Calculated properties

| formula | space group | functional | result |
|---|---|---|---|
| monoclinic Ca4GeSeS4 | C2/m | r2SCAN+rVV10 | V/N 23 Å^3/atom |
| orthorhombic YCuSe2 | Pnma | DFT-r2SCAN | enthalpy of formation -1.4 eV per atom |
| double perovskite Ca2ScOsO6 | - | DFT-r2SCAN | D_calc 5.73 g/cc; energy relative to the most stable decomposition products -36 meV atom⁻¹; cohesive energy (E_coh) 6.12 eV per atom |
| L10 MnIr | P4/mmm | DFT-r2SCAN | net magnetization 0.0 Bohr magnetons per atom |
| cubic Cu3Ta4O12 | Im-3 | r2SCAN+U | D_calc 8.47 g/cc; energy relative to the most stable decomposition products 23 meV atom⁻¹; D(EF) 0.40 per eV per atom |
| monoclinic Cd2In2Te5 | C2 | DD-r2SCANH with spin-orbit coupling | DD-r2SCANH minimum direct gap minus fundamental gap 0.00 eV |
| Fe7Cu2 | Fmmm | DFT-r2SCAN | bulk modulus B0 170 GPa |
| hexagonal Hg3Al2C | P6_3/mmc | DFT-r2SCAN | net magnetization 0.0 Bohr magnetons per atom |